First-principles data

crystal & system & functional & remark & result \\
\hline
O vacancy near the interface of amorphous SiO2 on rutile SnO2(101) & 1.9 Å into the rutile SnO2 from interface 1, total charge 0, reaction: the O vacancy + H2 → 2 H on its cations & r²SCAN+rVV10 & one path at one site in one model; the H2 is bound to the site; not checked against measurements & initial-state energy on the reaction path, measured from the bare neutral site and isolated H2 1.24 eV; transition-state energy relative to the isolated neutral site and gas-phase H2 1.36 eV; FS energy referenced to the separated reactants, neutral site and gas-phase H2 -0.13 eV \\
a regular Si-O bond near the interface of HfO2/SiO2 on Si(110) & 1.0 Å into the amorphous SiO2 from interface 1, the upper (110) face of Si against SiO2, total charge 0, reaction: among the atoms of Si-O + H2, a step that breaks H-H and forms O-H and Si-H & HISS & one path at one site in one model; may include a change elsewhere in the stack; the reactants have a lower arrangement; not checked against measurements & initial-state energy on the reaction path, measured from the bare neutral site and isolated H2 0.87 eV \\
O vacancy near the amorphous Hf0.5Zr0.5O2/amorphous SiO2 interface & 1.2 Å into the amorphous Hf0.5Zr0.5O2 from interface 1, total charge 0, reaction: the O vacancy + H2 → 2 H on its cations & r²SCAN & one path at one site in one model; the H2 is bound to the site; the start differs between HSE06 and r2SCAN; not checked against measurements & initial-state energy on the reaction path, measured from the bare neutral site and isolated H2 0.49 eV \\
an O vacancy near the interface of SiO2 on Si0.75Ge0.25(110) strained to Si & 0.1 Å into the Si0.75Ge0.25 from interface 1, total charge 0, reaction: Si-Si + H2 → Si-H + H-Si & RPBE & one path at one site in one model; not checked against measurements & initial-state energy on the reaction path, measured from the bare neutral site and isolated H2 0.35 eV; transition-state energy relative to the isolated neutral site and gas-phase H2 2.57 eV; FS energy referenced to the separated reactants, neutral site and gas-phase H2 0.24 eV \\
O vacancy near the amorphous HfO2/amorphous In3GaZn2O8 interface & 2.0 Å into the amorphous In3GaZn2O8 from interface 2, total charge 0, reaction: the O vacancy + H2 → 2 H on its cations & HISS & one path at one site in one model; only one step of a longer route, starting from an intermediate; not checked against measurements & initial-state energy on the reaction path, measured from the bare neutral site and isolated H2 0.94 eV; transition-state energy relative to the isolated neutral site and gas-phase H2 1.51 eV; FS energy referenced to the separated reactants, neutral site and gas-phase H2 0.56 eV \\
O vacancy near the interface of SiO2 on 4H-SiC, polar (0001)/(000-1) faces & 2.6 Å into the amorphous SiO2 from interface 2, the C face, (000-1), of 4H-SiC against SiO2, total charge 0, reaction: Si-Si + H2 → Si-H + H-Si & RPBE & one path at one site in one model; not checked against measurements & initial-state energy on the reaction path, measured from the bare neutral site and isolated H2 0.23 eV; transition-state energy relative to the isolated neutral site and gas-phase H2 2.40 eV; FS energy referenced to the separated reactants, neutral site and gas-phase H2 -0.50 eV \\
an O vacancy near the interface of SiO2 on the polar faces of GaN & 1.1 Å into the amorphous SiO2 from interface 2, the N face, (000-1), of GaN against SiO2, total charge 0, reaction: Si-Si + H2 → Si-H + H-Si & RPBE & one path at one site in one model; not checked against measurements & initial-state energy on the reaction path, measured from the bare neutral site and isolated H2 0.20 eV; transition-state energy relative to the isolated neutral site and gas-phase H2 2.75 eV; FS energy referenced to the separated reactants, neutral site and gas-phase H2 1.15 eV \\
an O vacancy near the interface of amorphous SiO2 on β-Ga2O3(-201) & 6.1 Å into the β-Ga2O3 from interface 1, total charge 0, reaction: the O vacancy + H2 → 2 H on its cations & HSE06 & one path at one site in one model; the H2 is bound to the site; not checked against measurements & initial-state energy on the reaction path, measured from the bare neutral site and isolated H2 2.33 eV; transition-state energy relative to the isolated neutral site and gas-phase H2 2.39 eV; FS energy referenced to the separated reactants, neutral site and gas-phase H2 0.69 eV \\